Simulation summary

According to optB88-vdW//rev-vdW-DF2, the reaction O2* → 2 O* on Al-terminated RuAl(100) precovered with 16.7 O per nm² (1.07 nm² of surface per periodic cell) (remark: the same calculation in rev-vdW-DF2 missed its lab check on clean surfaces' barriers; the surface itself rearranges; the layer rearranges into a lower form than its reference; it may split as it lands; the layer has a lower arrangement that the search missed; the barrier may be too high, as the path starts above the reactants' lowest state; counts from the reactant's rearranged layer; the top may be too high, as its layer is in a higher form than the reactant's; no saddle was found on the path) has an energy of the proposed path's top above the adsorbed reactant of 0.25 eV.
At the RPBE on rescaled r2SCAN geometries level, a freestanding 1.65-nm-diameter nanowire oriented along the [100] direction of tungsten disilicide (I4/mmm) (51 atoms per unit cell, composition W17Si34) (remark: this method missed its lab check on elements' work functions) shows a work function of 4.46 eV.
At the r2SCAN meta-GGA level, an ordered substitutional alloy with Mg occupying 1/16 of the Si sites in silicon (Fd-3m) (Si15Mg (F-43m), uncharged cell, stretched in the [111] direction with all other strains free to relax) shows a transverse strain (along [1-10], at 15% tensile strain) of -3.0 %, a transverse strain (along [1-10], at 17.5% tensile strain) of -3.3 % and a transverse strain (along [1-10], at 20% tensile strain) of -3.4 %.
According to LAK ΔSCF on r2SCAN geometries, a Zn atom (neighbours O at 1.98, 1.99, 1.99 and 2.05 Å; nearest metal Zn at 3.00 Å; 2.2 Å from the defect) at an O vacancy (charge +2; the missing O was bonded to 1 In, 1 Ga and 2 Zn; nearest metals Ga at 2.0 Å, Zn at 2.1 Å, Zn at 2.2 Å, In at 2.4 Å and Ga at 3.5 Å) in am-InGaZnO4 (remark: not checked against measurements; a learned potential made the glass; without the cell's charged background, about 0.2 eV higher per unit of positive charge) has a core-level Zn 2p binding-energy shift (relative to its element's mean in the defect-free film) of 0.79 eV.
According to r2SCAN+rVV10, a surface Al atom (bonded to 5 O, and to Cl of the adsorbate; 2.0 Å below the adsorbate-free surface's top heavy atom) beside intact adsorbed HfCl4 on a-Al2O3 (7.2 OH/nm²) (surface coverage 0.90 nm⁻²) (remark: one small patch, and a learned potential made the glass; the surface is metastable, as it has a lower form; a bond of the surface opens) has a shortest bond length Al-O of 1.84 Å, a longest bond length Al-O of 2.08 Å and a bond length Al-Cl (to the adsorbate) of 2.37 Å.
According to rev-vdW-DF2, the reaction H2* → 2 H* on Rh(111) precovered with 2.5 (EtCp) per nm² (1.57 nm² cell) (remark: not checked against measurements; an adsorbed state may be short-lived; it may split as it lands) has a reaction energy (each species adsorbed separately) of -0.77 eV.
At the r2SCAN with semicore states level, a Ga atom (bonded to 4 O at 1.81 to 1.88 Å) in a-In-Ga-O (cation ratio In:Ga = 1:1) (pristine, quenched model 2) (remark: such values missed their lab check; a learned potential made the glass) shows a quadrupole coupling C_Q of ⁷¹Ga of 16.2 MHz.
According to a collision-limit estimate on ωB97M-V//PBE0-D3(BJ) with Lindemann falloff, the gas-phase reaction CH3CH2CH3 → CH3CHCH3 + H (remark: not checked against measurements) has a log10 of an upper bound on the rate constant in s⁻¹ (300 °C, in 100 Pa of N2) of -19.6.
According to r2SCAN+rVV10 with PBEsol's Born charges and ε∞, anatase TiO2 with 2 Sc for Ti and 1 Mo for Ti in 16 formula units (lowest arrangement found, stress-free, space group P-4m2, the ideal anatase cell's axes a ≤ b, single domain at 0 K and fixed strain) (remark: this method missed its lab check; the soft mode is very sensitive to the pseudopotentials) has a permittivity between fields of ±1 MV/cm (along b) of 67.2, a polarization induced by 1 MV/cm (along b) of 5.86 μC/cm² and an energy density stored at 1 MV/cm (along b) of 2.59 J/cm³.
At the r2SCAN+rVV10 level, the reaction O-H* + Ru(EtCp)2 → O-Ru(EtCp)* + EtCpH (Ru(EtCp)2 = bis(ethylcyclopentadienyl)ruthenium) on hydroxylated m-ZrO2(-111), bridging OH coverage 4.5 nm⁻² (cell footprint 1.33 nm²) shows a H-C distance at the transition state (a bond that the reaction forms) of 1.14 Å, a Ru-O distance at the transition state (a bond that the reaction forms) of 2.92 Å, a O-H distance at the transition state (a bond that the reaction breaks) of 1.77 Å, a Ru-C distance at the transition state (a bond that the reaction breaks, shortest of 5) of 2.19 Å, a Ru-C distance at the transition state (a bond that the reaction breaks, longest of 5) of 2.39 Å and a lower bound on the transition state's imaginary frequency of 166 cm-1.
At the RPBE on r2SCAN geometries level, the (111) intrinsic stacking fault in a random fcc Cu0.833Ga0.167 alloy (segregation-free) (remark: the same calculation in r2SCAN missed its lab check) shows a fault energy of -6.2 mJ/m².
At the r2SCAN meta-GGA level, a Ga atom (bonded to 4 O; 3.41 Å from the defect) at interstitial H (charge +1; as a hydroxyl; nearest metals Ga at 2.4 Å, Zn at 2.5 Å, Ga at 2.5 Å, Ga at 2.8 Å and In at 2.9 Å) in amorphous phase of In-Ga-Zn-O with 2:2:1 cation stoichiometry (remark: not checked against measurements; a learned potential made the glass; includes a lasting rearrangement of the glass; without the cell's charged background, about 0.2 eV higher per unit of positive charge; with the core hole its sign may differ) shows an initial-state Ga 1s binding-energy shift (relative to its element's mean in the defect-free film) of -0.18 eV and an initial-state Ga 1s binding-energy shift (relative to the same atom without the defect) of -0.03 eV.
According to CCSD(T)//ωB97X-D3(BJ), the gas-phase dissociative ionization e⁻ + InH(NMe2) → In(NMe2)⁺ + H + 2 e⁻ (remark: not checked against measurements) has a thermochemical threshold energy at 0 K of 7.98 eV.
According to r2SCAN meta-GGA, V_O in amorphous In-Ga-Zn-O (In:Ga:Zn = 4:1:1 at. ratio) (average of all samples) (remark: a learned potential made the glass; not checked against measurements; the RPA puts such levels lower in energy; some of its traps are shallow in r2SCAN, and may ionise in a larger cell) has a transition level below conduction band (+2/0, between each charge's most stable site) of -0.64 eV.
According to ωB97M-V//PBE0-D3(BJ), the gas-phase reaction SiF3(NMe2) → SiF3 + NMe2 (remark: not checked against measurements) has a bond dissociation enthalpy at 298 K of 446.7 kJ/mol, a Gibbs energy of reaction at 298 K and 1 bar of 392 kJ/mol, a Gibbs energy of reaction at 500 K and 1 bar of 355 kJ/mol and a Gibbs energy of reaction at 700 K and 1 bar of 318 kJ/mol.
According to RPBE, the impurity-diffusion jump of one iridium atom into a neighboring copper vacancy in copper (Fm-3m) (jump distance 2.53 Å, fractional displacement (0, 0.5, 0.5)) (remark: not checked against measurements) has an energy barrier of 1.24 eV.
At the r2SCAN meta-GGA level, titanium at the coincidence-lattice interface between the (001) faces of Cu and TiN (solute coverage 1 atom per 0.83 nm², 13:9 coincidence cell, 33.7° rotation, TiN strained 1.5% and 1.5%) (remark: not checked against measurements; an idealized interface, with no sites tried inside the TiN) shows a free-surface segregation energy from a substitutional site in bulk Cu (negative if bound) (solute on the TiN fracture surface) of 2.06 eV.
At the ωB97X-D3(BJ) level, gaseous BMe2(OH2) (name: aquadimethylboron) shows a Hirshfeld charge on the B atom of -0.03 e, a Hirshfeld charge on each methyl ligand of -0.14 e, a Hirshfeld charge on the aqua ligand of 0.31 e, a Hirshfeld spin population on the B atom of 0.68, a Hirshfeld spin population on each methyl ligand of 0.11 and a Hirshfeld spin population on the aqua ligand of 0.09.
At the LAK ΔSCF on r2SCAN geometries level, an In atom (neighbours O at 2.11, 2.13, 2.14, 2.19 and 2.24 Å; H at 1.92 Å; nearest metal In at 3.07 Å; 1.92 Å from the defect) at interstitial H (charge -1; as H on metal; nearest metals In at 1.9 Å, In at 1.9 Å, In at 2.1 Å, In at 3.0 Å and In at 3.2 Å) in a-In-Zn-O (cation ratio In:Zn = 5:1) (remark: not checked against measurements; a learned potential made the glass; usually not the lowest form at this charge; without the cell's charged background, about 0.2 eV higher per unit of positive charge) shows a core-level In 3d binding-energy shift (relative to its element's mean in the defect-free film) of -0.25 eV.
According to ωB97M-V/SMD//B3LYP-D4, H2SO4-facilitated water attack on cluster-modeled SiO2 (SiF3-OSiH3) with Si-O bond rupture in an aqueous medium (3 additional explicit water molecules, 1 M preassociated etchant, associative pathway) (remark: this method missed its lab check; the change with temperature is unreliable) has a Gibbs energy barrier at 80 °C (largest rise from the reactants or any minimum reached first) of 56.9 kJ/mol, a log10 of the Eyring rate per bond in s⁻¹ (80 °C, 1 mol/L of preassociated etchant) of 4.5, a Gibbs energy barrier at 160 °C (largest rise from the reactants or any minimum reached first) of 73.0 kJ/mol and a log10 of the Eyring rate per bond in s⁻¹ (160 °C, 1 mol/L of preassociated etchant) of 4.2.
According to harmonic transition-state theory on RPBE//rev-vdW-DF2, the reaction Ru(EtCp)(dmpd)* → Ru(cyclo[C(CHCH3)CHCHCHCH])(dmpd)* + H* on Ru(0001) precovered with 1.3 (EtCp) per nm² (1.59 nm² cell, dmpd: 2,4-dimethylpentadienyl) (remark: any barrier to entering the layer is left out; may be too fast, as any rise to the separated fragments isn't counted) has a log10 of the reaction probability per collision from the gas (300 °C, if the layer doesn't block it) of -19.3.
According to B3LYP-D4/C-PCM, TS2 for NH3-assisted Si–N hydrolysis of SiF3-N(SiH3)2 (Si3N4 cluster model) in water (3 further explicit waters, etchant at 1 mol/L, associative path; at this point: 2 H transfers) has a Si-N distance (bond to the leaving group) of 1.739 Å and a magnitude of the imaginary frequency of 498 cm-1.
According to ωB97X-D3(BJ), gaseous P(iPr)Cl2⁺ (doublet, cation of: dichloro(isopropyl)phosphine) has a Hirshfeld charge on the P atom of 0.44 e, a Hirshfeld charge on the isopropyl ligand of 0.29 e, a Hirshfeld charge on each Cl atom of 0.14 e, a Hirshfeld spin population on the P atom of 0.59, a Hirshfeld spin population on the isopropyl ligand of 0.13 and a Hirshfeld spin population on each Cl atom of 0.14.
At the r2SCAN+rVV10//rev-vdW-DF2 level, *Si2H6 → *SiH3SiH2 + *H on Ir(111) predosed with silicon to 7.8 atoms nm⁻² (1.03 nm² of surface per periodic cell) (remark: the same calculation in rev-vdW-DF2 missed its lab check on clean surfaces' barriers) shows an activation barrier from the adsorbed reactant of 0.19 eV, a reverse activation barrier from the separately adsorbed products of 1.60 eV and an energy of the transition state relative to the gas-phase reactant of -0.17 eV.
At the r2SCAN ΔSCF on r2SCAN+rVV10 geometries level, a Si atom (bonded to 4 Cl, and to O of the surface) of intact adsorbed SiCl4 on clean (-111) face of HfO2 in the monoclinic phase (surface coverage 0.76 nm⁻²) (remark: not checked against measurements; at best metastable, as a reacted form is lower) shows a core-level Si 2p3/2 binding-energy shift (relative to Si bonded to 4 Cl in gaseous SiCl4) of -1.85 eV, an initial-state part of the Si 2p3/2 shift (relative to Si bonded to 4 Cl in gaseous SiCl4) of -0.51 eV and a final-state (screening) part of the Si 2p3/2 shift (relative to Si bonded to 4 Cl in gaseous SiCl4) of -1.34 eV.
According to ωB97M-V/SMD//B3LYP-D4 with no outer waters and a literature proton hydration energy, the aqueous equilibrium [Ir(OH)3(H2O)3] ⇌ [Ir(OH)4(H2O)2]⁻ + H⁺ (remark: this method missed its lab check; the method's mean absolute error on like measurements is 4.1 log units) has a pKa at 25 °C of 10.1 and a standard Gibbs energy of reaction at 25 °C of 57.7 kJ/mol.
According to ωB97M-V/SMD//B3LYP-D4 with no outer waters, aqueous [Co(NO2)(H2O)4]⁺ (distorted octahedral, quartet, ligand bound by 2 O; ligand, in any protonation state: nitrite) has an intrinsic atomic orbital charge on Co of 1.38 e, an intrinsic atomic orbital charge on the NO2 ligand of -0.75 e, a mean intrinsic atomic orbital charge per water ligand of 0.09 e, an intrinsic atomic orbital charge on the most positive H of 0.439 e and a spin population on Co of 2.80.
According to LAK + Landauer transport, S occupying Ti sites at the (131) twin plane in C54 TiSi2 (1.37 at./nm² of solute, a < b < c) (remark: the same calculation in r2SCAN missed its lab check on pure metals' clean boundaries; may not be converged) has a specific resistance added to the clean boundary's of -0.060 fΩ m², a specific resistance of 1.85 fΩ m², a mean electron reflection probability of 53.8 % and a Landauer conductance per area of 0.2904 ×10¹⁵ S/m².
According to RPBE, Ni(Pt) in platinum silicide (Pnma) (remark: not checked against measurements; the crystal distorts easily, so it may depend on the cell) has a formation energy relative to that of Ni's most stable site (extreme Pt-rich limit, where a native defect costs no energy) of 0.00 eV, a formation energy relative to that of Ni's most stable site (extreme Si-rich limit, where a native defect costs no energy) of 0.00 eV and a formation energy relative to that of Ni's most stable site (chemical potentials midway between their two extremes) of 0.00 eV.
At the PBE0-D3(BJ)/SMD//B3LYP-D4 with no outer waters level, the reaction [Ge(OH)5]⁻ + C2H4O2 ⇌ [Ge(C2H3O2)(OH)4]⁻ + H2O in aqueous solution (ligand, in any protonation state: acetate) (remark: not checked against measurements, and ωB97M-V/SMD's mean absolute error on binding constants is 8.1 log units) shows a log10 of the equilibrium constant at 25 °C of 5.4.
At the r2SCAN meta-GGA level, an extra Zn atom in hydrogenated amorphous silicon carbonitride (SiCN:H) with 21% H (charge +2, mean over cells' lowest sites) (remark: the glass is a bond-switching model; the guest binds to a flaw of the glass in some cells) shows a Bader charge of Zn of 1.06 e and a net spin moment of 0 μB.
According to transition-state theory on ωB97M-V//PBE0-D3(BJ), the gas-phase reaction SiH3(NEt2) + HF → SiH2F(NEt2) + H2 (remark: not checked against measurements; the barrier from the reactants' complex may be much higher) has a log10 of the rate per molecule in s⁻¹ under 100 Pa of the co-reactant (200 °C) of -8.4, a log10 of the rate per molecule in s⁻¹ under 100 Pa of the co-reactant (300 °C) of -6.5 and a log10 of the rate per molecule in s⁻¹ under 100 Pa of the co-reactant (400 °C) of -5.2.